Computed values

- ordered K₀.₇₅Na₀.₂₅NbO₃ (Im3̄m, no. 229), -1.2% (111) biaxial strain: HSE06 computed Eg 2.9 eV
- In₂ZrI₆ (R3̄, no. 148): rev-vdW-DF2 me* 1.46 m0
- MgMnRh₂ (Fm3̄m, no. 225): r2SCAN-L (remark: not the ground state) net magnetic moment μ 1.0 μB per atom
- δ-Lu₆UO₁₂: HISS computed Eg 4.5 eV
- Li3MgRu4Zn4 (Cm): HSE06 DOS within ~0.4 eV of EF 0.315 states/eV per atom
- ordered TiIn₀.₅Ga₀.₅ (P4/mmm, no. 123): r²SCAN cell parameter a 2.900 Å, c-axis lattice parameter 8.202 Å, crystallographic density Dx 6.747 g/cm³, mean nearest-neighbour distance 2.797 Å
- WMo2Se6 (P-6m2): rMGGAC (remark: doubtful) me* 0.61 m0
- PbGe₃ (P4̄m2, no. 115), -0.5% (110) biaxial strain: r²SCAN cell parameter a 4.223 Å, c-axis lattice parameter 6.044 Å, crystallographic density Dx 6.549 g/cm³, mean nearest-neighbour distance 2.555 Å, minimum distance from Ge to its nearest neighbors 2.511 Å, longest center-to-vertex distance in the Ge coordination polyhedron 2.688 Å
- Pt₂NiSn (P4/mmm, no. 123): r²SCAN Debye temperature from elastic wave velocities 302.8 K
- C₆Cl₄O₂ (P2₁/c, no. 14), +4.5% biaxial strain in (001), no Poisson relaxation: rev-vdW-DF2 computed Eg 1.6 eV
- La₂InTe (R3̄m, no. 166): r²SCAN volume 35 A^3/atom
- C₄H₈N₁₀O₈ (P1̄, no. 2): HSE06+D3(BJ) computed smallest direct gap 3.789 eV
- PtFe₅ (C2/m, no. 12), non-spin-polarized: EV93 DOS within ~0.2 eV of EF 1.556 states/eV per atom
- In₆GaN₆Sb (R3m, no. 160): PET-OMAD-S (machine-learned potential) E_f 0.0 eV atom⁻¹
- Ta₇Mo (C2/m, no. 12): EAM (force field) (remark: without LO-TO splitting) highest optical phonon frequency at Γ 191 cm^-1
- Ag₂TiS₃ (Cc, no. 9): r²SCAN volume 23 A^3/atom